At the r2SCAN+rVV10 level, the reaction Sn-O-H* + GaMe3 → Sn-O-GaMe2* + CH4 (next cycle's ligand exchange; following O-H* + SnCl4 → O-SnCl3* + HCl and then O-SnCl3* + H2O → O-SnCl2(OH)* + HCl and then O-SnCl2(OH)* + H2O → O-SnCl(OH)2* + HCl and then O-SnCl(OH)2* + H2O → O-Sn(OH)3* + HCl; the grafted Sn is bonded to one O and one OH of the surface) on low-cristobalite SiO2(101) carrying 4.9 single (Q³) SiOH groups per 100 Å² (1.63 nm² cell) (remark: the starting surface has a lower form; charges from the smooth valence density) shows an effective Bader charge at the TS geometry of the O atom taking part in the reaction of -1.19 e, an effective Bader charge at the TS geometry of the H atom taking part in the reaction of 0.44 e, an effective Bader charge at the TS geometry of the Ga atom taking part in the reaction of 1.40 e and an effective Bader charge at the TS geometry of the C atom taking part in the reaction of -0.46 e.